HSE06+D3 predicts that Hf1 S8 Sn1 Ti2 in P3m1, #156 has an atomic volume of 21.6 Å³ per atom.